{"compound": "amorphous TiO2 network", "system": "reaction Ti-O + HF → Ti-F + H-O of one molecule with one Ti-O bond, mean over 3 typical bonds", "method": "PBE0-D3(BJ) on r2SCAN+rVV10 geometries", "remark": "the same calculation in r2SCAN+rVV10 missed its lab check on reaction energies; a learned potential made the glass; the search is unsure in glasses with a metal; many such bonds gave no path; at some sites the attacked bond doesn't fully break", "energy change on reaction, starting from the free gas and the gas-free glass (negative when favoured) [eV]": 0.10}
{"compound": "a-InGaZnO (In:Ga:Zn = 2:2:1)", "system": "O atom (bonded to 1 In and 2 Ga at 1.85 to 2.28 Å), defect-free, quenched sample 7", "method": "HSE06 on r2SCAN geometries", "remark": "such values missed their lab check; a learned potential made the glass", "¹⁷O QCC (C_Q) [MHz]": 6.15}